O-vacancy defect near the Hf₀.₅Zr₀.₅O₂(100) (orthorhombic)/Al₂O₃ (amorphous) interface, mixed Al/Hf/Zr coordination (2/1/1), 0.1 Å inside a-Al₂O₃ from interface 2; HSE06 (remark: one site in one model; this method missed its lab check); isotropic HFCC (91Zr) of the atom with the largest spin population, charge state -1 34.3 MHz